Calculated properties

an O vacancy with added F near the interface of SiO2 on Si(001) (model 3), 5.6 Å into the amorphous SiO2 from interface 1 by HISS (remark: one site in one model; the same calculation in HSE06 missed its lab check) => E_t − E_v (+1/0), Si 1.19 eV
H interstitial near the interfaces of a Hf0.5Zr0.5O2/SiO2/Si(001) gate stack, 0.7 Å into a-SiO2 from interface 2 (first SiO2-Hf0.5Zr0.5O2 interface), bonded to 1 O for q = +1, to 1 Hf for q = -1 by HISS (remark: one site in one model; its depth differs with its charge; the same calculation in HSE06 missed its lab check) => E_t − E_v (+1/-1), Si 0.73 eV
near-interface H interstitial in Al2O3/Si(001), 0.2 Å into the amorphous Al2O3 from interface 1, the upper (001) face of Si against Al2O3, bonded to 1 O at charge +1, bonded to 1 Si at charge -1 by hybrid DFT (HSE06) (remark: one site in one model; includes a wider rearrangement of the stack; not converged with the cell's size; its depth differs with its charge; this method missed its lab check) => E_t − E_v (+1/-1), Si 0.73 eV, depth of the (+1/-1) transition level below the Si conduction band edge 0.39 eV, ε(+1/-1) − E_VBM, a-Al2O3 2.94 eV, depth of the (+1/-1) defect level below the conduction band edge of amorphous Al2O3 2.50 eV
near-interfacial V_Si center in a Si4O5N2-on-Si(001) stack, 3.3 Å into the Si from interface 2, at a site bonded to 4 Si by TASK (remark: one site in one model; one charge is only metastable; includes a wider rearrangement of the stack; the carrier is trapped on other atoms nearby; its rebonding leaves an atom further out short of a bond; not converged with the cell's size; the same calculation in HSE06 missed its lab check) => E_t − E_v (+2/+1), Si -0.46 eV
near-interface H interstitial in HfSiO4/Si(001), 0.2 Å into the amorphous HfSiO4 from interface 1, the upper (001) face of Si against HfSiO4, bonded to 1 Hf + 1 Si at charge +1, bonded to 1 Si at charge -1 by DFT (r2SCAN) (remark: one site in one model; one charge is only metastable; includes a wider rearrangement of the stack; not converged with the cell's size; the same calculation in HSE06 missed its lab check) => E_t − E_v (+1/-1), Si 0.93 eV
interstitial O near the interface of HfO2 on Si(001), 0.9 Å into the Si from interface 2, the lower (001) face of Si against HfO2, bonded to 2 Si at charge 0, bonded to 2 Si at charge -2 by TASK (remark: one site in one model; one charge is only metastable; its rebonding leaves an atom further out short of a bond; the defect moves or rebonds away from this site; the same calculation in HSE06 missed its lab check) => E_t − E_v (-1/-2), Si -0.65 eV
Ge vacancy near the interface of pseudomorphic Si on Si0.75Ge0.25(001), interface 1, 2.1 Å into Si0.75Ge0.25, 4×Si coordination by hybrid DFT (HSE06) (remark: one site in one model; a nearby site is lower; a lower state of another sort isn't counted; this method missed its lab check) => E_t − E_v (0/-1), Si 0.63 eV, depth of the (0/-1) transition level below the Si conduction band edge 0.35 eV, E(-1/-2) − E_V, with E_V of Si0.75Ge0.25 0.63 eV, energy from the -1/-2 defect transition level up to the Si0.75Ge0.25 CBM 0.38 eV, E_t − E_v (-1/-2), Si 0.80 eV, depth of the (-1/-2) transition level below the Si conduction band edge 0.18 eV
N on Si's site with added H near the interface of Si3N4 on Si(001), 2.1 Å into the Si from interface 1 by DFT (r2SCAN) (remark: one site in one model; one charge is only metastable; includes a wider rearrangement of the stack; its depth differs with its charge; the same calculation in HSE06 missed its lab check) => E_t − E_v (0/-1), Si 1.23 eV, E_t − E_v (-1/-2), Si 1.55 eV
near-interface O interstitial in Si2N2O/Si(001), d = 0.6 Å into Si from interface 2, 2-fold Si coordination for q = 0, 2-fold for q = -2 by DFT (r2SCAN) (remark: one site in one model; one charge is only metastable; its rebonding leaves an atom further out short of a bond; the defect moves or rebonds away from this site; the same calculation in HSE06 missed its lab check) => E_t − E_v (0/-2), Si 1.70 eV, E_t − E_v (-1/-2), Si -0.37 eV
an O vacancy near the interface of ZrO2/SiO2 on Si(001), 4.7 Å into the amorphous ZrO2 from interface 3, the second interface of SiO2 with ZrO2, at a site bonded to 3 Zr by HISS (remark: one site in one model; one charge is only metastable; the glass itself may hold the carrier; the defect moves or rebonds away from this site; not converged with the cell's size; a lower structure may be missing; the same calculation in HSE06 missed its lab check) => E_t − E_v (+2/-1), Si 1.56 eV